Q: What does r2SCAN give for Ti<sub>2</sub>ZrCN<sub>2</sub> in I4/mmm?
A: The density of states N(E) averaged over approximately E<sub>F</sub> ± 0.4 eV is 0.364 states/eV per atom.